## amorphous In-Zn oxide (In:Zn = 2:1), In atom (bonded to 6 O at 2.13 to 2.41 Å), defect-free, quenched sample 7
HSE06 on r2SCAN geometries results
remark: such values missed their lab check, which had only other elements; a learned potential made the glass
quadrupole coupling C_Q of ¹¹⁵In: 143 MHz